Computed values

Within PBE0@PBE, a 2D sheet of WSe2 (cell parameters taken from WS2) is found to have an ionization potential (IP) of 5.5 eV. A 2D sheet of ordered In0.5Ga0.5Se (under an in-plane biaxial strain of -1.5%) was studied in HSE06 (remark: doubtful), where its ionization potential (IP) equals 6.6 eV. A 2D sheet of InBiSTe2 was studied in revTPSS (remark: doubtful), where its ionization potential (IP) equals 6.0 eV. A sheet of SnO (+2.25% uniaxial strain in its plane, at right angles to a shortest lattice vector) was studied in PBE, where its ionization potential (IP) equals 5.3 eV.